Simulation summary

According to MACE-MPA-0 (machine-learned potential), Sn-site Al (Al_Sn) (site 8 of 10) in triclinic Sn₅Ge in P1 (1 of 20 replaced) has a substitution energy of 0.22 eV.
At the MACE-MPA-0+D3(BJ) (machine-learned potential) level, I substituting for Se in a sheet of WSSe (1 in 12) shows a substitution energy of 0.95 eV.
According to MACE-MPA-0 (machine-learned potential), O-site N (N_O) (4-fold site) in monoclinic YNbO₄ in P2/c (1 of 16 replaced) has a substitution energy of 4.56 eV.
According to optB88-vdW, Mo-site Cr (Cr_Mo) in trigonal WMoSe₃Te in P3m1 (1 of 4 replaced) (remark: doubtful: it includes the strain energy of another functional's geometry) has a substitution energy of 0.73 eV.
According to MACE-MPA-0 (machine-learned potential), Ge-site Ga (Ga_Ge) in A15 Nb₃Ge (1 of 8 replaced) has a substitution energy of 0.43 eV.
At the PBEsol level, Ca-site Cd (Cd_Ca) in hexagonal CaPd₅ in P6/mmm (1 of 6 replaced) shows a substitution energy of 2.32 eV.
According to PBEsol, Zn substituting for Al (next to 8 Al, 2 Nb and 2 Ta) in TaNbAl6 in C2/m (1 in 18) has a substitution energy of 0.31 eV.
At the LDA level, Al-site Cd (Cd_Al) in rhombohedral ScAlO₃ in R3c (1 of 8 replaced) (remark: doubtful: it includes the strain energy of another functional's geometry) shows a substitution energy of 8.20 eV.
According to PW91, Sn-site Al (Al_Sn) in hexagonal NaSnP in P6₃mc (1 of 8 replaced) (remark: doubtful: it includes the strain energy of another functional's geometry) has a substitution energy of 0.13 eV.
At the r2SCAN level, Ga-site Zn (Zn_Ga) (next to 2 As and 2 P) in orthorhombic ordered GaP₀.₇₅As₀.₂₅ in Amm2 (1 of 16 replaced) shows a substitution energy of 0.92 eV.
According to WC, Pt-site Co (Co_Pt) in pyrite-type PtAs₂ (1 of 8 replaced) (remark: doubtful: it includes the strain energy of another functional's geometry) has a substitution energy of 0.87 eV.
According to LDA, I substituting for S (site 4 of 4) in NbWMo2S8 in Pmm2 (1 in 16) (remark: doubtful: it includes the strain energy of another functional's geometry) has a substitution energy of 0.63 eV.